DFT results

r²SCAN predicts that tetragonal Nb₄O₅ (P4₂/nmc) has an average linear thermal expansivity at T = 300 K of 5.5 ppm/°C, an average linear CTE (300–1000 K) of 6.7 ppm/°C, a direction-averaged linear thermal expansivity at 300 K from a full quasi-harmonic calculation of 5.7 ppm/°C, a thermodynamic Gruneisen parameter (300 K) of 1.49, a thermal pressure coefficient at 300 K of 4.0 MPa/K and a volumetric expansion from zero-point vibrations relative to the static lattice of 0.57 % of volume.
r²SCAN gives tetragonal Y₂CrO₆ (I4̄2m) a maximum Pockels coefficient r_max of 1.98 pm/V, a (n³r)_max of 16.2 pm/V and a maximum n³r/ε with ε along the applied field of 1.59 pm/V.
r²SCAN predicts that Sr3(BO3)As (P63/mmc) (at 600 K) has a phonon thermal conductivity in the a direction inside one 100 nm grain of 1.4 W m⁻¹ K⁻¹, a lattice thermal conductivity along the b axis within a single 100 nm grain of 1.4 W m⁻¹ K⁻¹ and a c-axis lattice thermal conductivity of a single 100 nm grain of 1.1 W m⁻¹ K⁻¹.
HSE06 + spin-orbit coupling gives electrons in TlP5 (Pmc21) a thermopower at 300 K for a doping level of 1e+18 cm⁻³ of -489 μV K⁻¹, a thermopower at 300 K for a doping level of 1e+19 cm⁻³ of -302 μV K⁻¹, a thermopower at 300 K for a doping level of 1e+20 cm⁻³ of -154 μV K⁻¹ and a thermopower at 300 K for a doping level of 1e+21 cm⁻³ of -49 μV K⁻¹.